Simulation summary

ordered Mg$_{0.5}$Zn$_{0.5}$S (space group I$\bar{4}$2d), point defect Mg$_{\mathrm{Zn}}^{0}$, 32-atom cell, μ$_i$ = μ$_i$(pure element)
functional: r2SCAN meta-GGA
defect formation energy: -1.3 eV

Ru$_2$CoPtAl$_4$ (space group Cmmm), point defect Vac$_{\mathrm{Co}}^{0}$, 32-atom cell, μ$_i$ = μ$_i$(pure element)
functional: HSE06 hybrid DFT
remark: doubtful: it includes the strain energy of another functional's geometry
defect formation energy: 1.5 eV

Cs$_4$TeHI (space group I4mm), point defect Vac$_{\mathrm{Cs}}^{0}$ (next to 2 H), 35-atom cell, μ$_i$ = μ$_i$(pure element)
functional: DFT (PBEsol)
defect formation energy: 2.3 eV

Ag$_6$Zn$_6$Sn (space group C2/m), point defect Vac$_{\mathrm{Ag}}^{0}$ (site 1 of 3), 26-atom cell, μ$_i$ = μ$_i$(pure element)
functional: PET-OMat-S (machine-learned potential)
defect formation energy: 0.5 eV